First-principles data

cyclo[C(CH₂)CCCCHCH]* + * → cyclo[C(CH)CCCCHCH]* + H* over Ru(101̄5) by harmonic transition-state theory on r²SCAN+rVV10//rev-vdW-DF2 (remark: the same calculation in rev-vdW-DF2 missed its lab check on barriers) -> log10 of the rate constant of the forward reaction in s⁻¹ at 200 °C 7.7, log10 of the rate constant of the forward reaction in s⁻¹ at 300 °C 8.6, log10 of the rate constant of the forward reaction in s⁻¹ at 400 °C 9.3, base-10 logarithm of the per-site reverse rate constant in s⁻¹ at 300 °C and unit coverages 7.8
*CO₂ → *CO + *O over Mo(111) by harmonic transition-state theory on optB88-vdW//rev-vdW-DF2 (remark: the same calculation in rev-vdW-DF2 missed its lab check on barriers) -> log10 of the rate constant of the forward reaction in s⁻¹ at 200 °C 6.5, log10 of the rate constant of the forward reaction in s⁻¹ at 300 °C 7.7, log10 of the rate constant of the forward reaction in s⁻¹ at 400 °C 8.5, base-10 logarithm of the per-site reverse rate constant in s⁻¹ at 300 °C and unit coverages 2.4, log10 of the reaction probability per gas-surface collision at 300 °C 0.0
*AlHCl → *AlH + *Cl over Rh(111) by harmonic transition-state theory on rev-vdW-DF2 (remark: this method missed its lab check on barriers; a bond is so stretched that an adsorbate may be little more than its pieces; the barrier may be far too high, as the path may not begin at the reactant's lowest pose) -> log10 of the rate constant of the forward reaction in s⁻¹ at 200 °C 2.2, log10 of the rate constant of the forward reaction in s⁻¹ at 300 °C 3.9, log10 of the rate constant of the forward reaction in s⁻¹ at 400 °C 5.2
the reaction SiHBr3* → SiBr3* + H* on Si-terminated hexagonal MoSi2(10-11) by harmonic transition-state theory on RPBE//rev-vdW-DF2 (remark: DFT didn't follow the whole path; the reactant is unbound in this method, so this means little) -> log10 of the rate constant of the forward reaction in s⁻¹ at 200 °C 7.1, log10 of the rate constant of the forward reaction in s⁻¹ at 300 °C 8.1, log10 of the rate constant of the forward reaction in s⁻¹ at 400 °C 8.8
*CH₃CH₂CH₂CH₂ → *CH₃CH₂CH₂CH + *H over Ir(211) by harmonic transition-state theory on rev-vdW-DF2 (remark: this method missed its lab check on barriers) -> log10 of the rate constant of the forward reaction in s⁻¹ at 200 °C 13.0, log10 of the rate constant of the forward reaction in s⁻¹ at 300 °C 13.1, log10 of the rate constant of the forward reaction in s⁻¹ at 400 °C 13.1, base-10 logarithm of the per-site reverse rate constant in s⁻¹ at 300 °C and unit coverages 7.4
reaction AlCpCl2* → AlCpCl* + Cl* on Al-terminated θ-CuAl2(001) by harmonic transition-state theory on rev-vdW-DF2 (remark: this method missed its lab check on barriers; the saddle has no imaginary mode on a rigid slab) -> log10 of the rate constant of the forward reaction in s⁻¹ at 200 °C 6.7, log10 of the rate constant of the forward reaction in s⁻¹ at 300 °C 7.3, log10 of the rate constant of the forward reaction in s⁻¹ at 400 °C 7.8, base-10 logarithm of the per-site reverse rate constant in s⁻¹ at 300 °C and unit coverages 8.0, log10 of the reaction probability per gas-surface collision at 300 °C 0.0
*CH₃CH₂CHC → *CH₃CHCHC + *H over W(110) by harmonic transition-state theory on r²SCAN+rVV10//rev-vdW-DF2 (remark: the same calculation in rev-vdW-DF2 missed its lab check on barriers) -> log10 of the rate constant of the forward reaction in s⁻¹ at 200 °C 10.8, log10 of the rate constant of the forward reaction in s⁻¹ at 300 °C 11.2, log10 of the rate constant of the forward reaction in s⁻¹ at 400 °C 11.5, base-10 logarithm of the per-site reverse rate constant in s⁻¹ at 300 °C and unit coverages 4.4
step Al(N(CH₃)₂)* → Al* + N(CH₃)₂* on the (110) face of IrAl, Al/Ir-terminated by harmonic transition-state theory on optB88-vdW//rev-vdW-DF2 (remark: the same calculation in rev-vdW-DF2 missed its lab check on barriers) -> log10 of the rate constant of the forward reaction in s⁻¹ at 200 °C -2.5, log10 of the rate constant of the forward reaction in s⁻¹ at 300 °C -0.1, log10 of the rate constant of the forward reaction in s⁻¹ at 400 °C 1.6, base-10 logarithm of the per-site reverse rate constant in s⁻¹ at 300 °C and unit coverages 9.3